Simulation summary

| Formula | Symmetry | Theory | Result |
|---|---|---|---|
| Sc2Zn2In intermetallic | P4/mbm | DFT-r2SCAN | bare Drude plasma energy 3.76 eV; lowest unscreened intraband plasma energy over electric-field directions 2.87 eV; energy of the lowest plasmon mode 13.39 eV; plasmonic quality factor −ε_1/ε_2 at 633 nm 0.16; solar absorptance of an opaque sample 42 %; luminous transmittance T_lum for a 10 nm thin film 28 % |
| strontium rhodium boride (Sr5Rh14B10) | Fmmm | DFT-r2SCAN | bare Drude plasma energy 2.47 eV; lowest unscreened intraband plasma energy over electric-field directions 2.18 eV; energy of the lowest plasmon mode 13.22 eV; solar absorptance of an opaque sample 49 %; luminous transmittance T_lum for a 10 nm thin film 30 %; hyperbolic bandwidth 0.00 eV |
| Sr3Au2Sn intermetallic | P4/mmm | DFT-r2SCAN | bare Drude plasma energy 5.00 eV; lowest unscreened intraband plasma energy over electric-field directions 3.73 eV; energy of the lowest plasmon mode 10.80 eV; plasmonic quality factor −ε_1/ε_2 at 633 nm 0.73; solar absorptance of an opaque sample 37 %; luminous transmittance T_lum for a 10 nm thin film 48 % |
| Hf5NbSi4 | P4/m | DFT-r2SCAN | bare Drude plasma energy 3.77 eV; lowest unscreened intraband plasma energy over electric-field directions 3.71 eV; energy of the lowest plasmon mode 18.69 eV; solar absorptance of an opaque sample 48 %; luminous transmittance T_lum for a 10 nm thin film 26 %; hyperbolic bandwidth 0.00 eV |
| YIn intermetallic | Pnma | DFT-r2SCAN | bare Drude plasma energy 2.71 eV; lowest unscreened intraband plasma energy over electric-field directions 2.43 eV; energy of the lowest plasmon mode 12.26 eV; plasmonic quality factor −ε_1/ε_2 at 633 nm 0.16; solar absorptance of an opaque sample 43 %; luminous transmittance T_lum for a 10 nm thin film 24 % |
| K3Tl2O4 | C2/c | DFT-r2SCAN | bare Drude plasma energy 1.99 eV; lowest unscreened intraband plasma energy over electric-field directions 0.76 eV; energy of the lowest plasmon mode 1.32 eV; onset of interband transitions 2.53 eV; above-plasmon transparency window width 1.21 eV; solar absorptance of an opaque sample 81 % |
| Ba3AgZn2 | P4/mmm | DFT-r2SCAN | bare Drude plasma energy 4.02 eV; lowest unscreened intraband plasma energy over electric-field directions 3.71 eV; energy of the lowest plasmon mode 8.43 eV; plasmonic quality factor −ε_1/ε_2 at 633 nm 0.06; solar absorptance of an opaque sample 40 %; luminous transmittance T_lum for a 10 nm thin film 37 % |
| SrCu4Bi intermetallic | F-43m | DFT-r2SCAN | bare Drude plasma energy 3.85 eV; energy of the lowest plasmon mode 11.50 eV; onset of interband transitions 0.67 eV; plasmonic quality factor −ε_1/ε_2 at 633 nm 0.11; solar absorptance of an opaque sample 41 %; luminous transmittance T_lum for a 10 nm thin film 19 % |
| Mg2In9Bi intermetallic | P4/mmm | DFT-r2SCAN | bare Drude plasma energy 6.94 eV; lowest unscreened intraband plasma energy over electric-field directions 6.21 eV; energy of the lowest plasmon mode 11.28 eV; plasmonic quality factor −ε_1/ε_2 at 633 nm 2.0; solar absorptance of an opaque sample 12 %; luminous transmittance T_lum for a 10 nm thin film 13 % |
| Ti3MnCo4 intermetallic | R-3m | DFT-r2SCAN | bare Drude plasma energy 3.08 eV; energy of the lowest plasmon mode 15.85 eV; solar absorptance of an opaque sample 47 %; luminous transmittance T_lum for a 10 nm thin film 15 %; hyperbolic bandwidth 0.00 eV; avg. Im ε_inter for λ from 800 to 2500 nm 24 |
| TaRh2Pd intermetallic | P4/mmm | DFT-r2SCAN | bare Drude plasma energy 4.66 eV; lowest unscreened intraband plasma energy over electric-field directions 4.45 eV; energy of the lowest plasmon mode 9.79 eV; solar absorptance of an opaque sample 40 %; luminous transmittance T_lum for a 10 nm thin film 10 %; hyperbolic bandwidth 0.00 eV |
| MgPdSn2 intermetallic | P21/m | DFT-r2SCAN | bare Drude plasma energy 5.36 eV; lowest unscreened intraband plasma energy over electric-field directions 4.38 eV; energy of the lowest plasmon mode 13.47 eV; plasmonic quality factor −ε_1/ε_2 at 633 nm 0.35; solar absorptance of an opaque sample 33 %; luminous transmittance T_lum for a 10 nm thin film 19 % |
| Pd4In intermetallic | C2/m | DFT-r2SCAN | bare Drude plasma energy 4.74 eV; lowest unscreened intraband plasma energy over electric-field directions 4.17 eV; plasmonic quality factor −ε_1/ε_2 at 633 nm 0.58; solar absorptance of an opaque sample 34 %; luminous transmittance T_lum for a 10 nm thin film 29 %; hyperbolic bandwidth 0.00 eV |
| zirconium iridium silicide (ZrIrSi2) | Cmcm | DFT-r2SCAN | bare Drude plasma energy 4.23 eV; lowest unscreened intraband plasma energy over electric-field directions 2.98 eV; energy of the lowest plasmon mode 20.00 eV; solar absorptance of an opaque sample 42 %; luminous transmittance T_lum for a 10 nm thin film 28 %; hyperbolic bandwidth 0.00 eV |
| ScNi3Zn9 intermetallic | C2/m | DFT-r2SCAN | bare Drude plasma energy 4.21 eV; lowest unscreened intraband plasma energy over electric-field directions 3.72 eV; energy of the lowest plasmon mode 12.97 eV; plasmonic quality factor −ε_1/ε_2 at 633 nm 0.18; solar absorptance of an opaque sample 34 %; luminous transmittance T_lum for a 10 nm thin film 24 % |
| ScMgCu4Al2 intermetallic | P4/mmm | DFT-r2SCAN | bare Drude plasma energy 5.01 eV; lowest unscreened intraband plasma energy over electric-field directions 4.47 eV; energy of the lowest plasmon mode 14.63 eV; plasmonic quality factor −ε_1/ε_2 at 633 nm 0.30; solar absorptance of an opaque sample 36 %; luminous transmittance T_lum for a 10 nm thin film 24 % |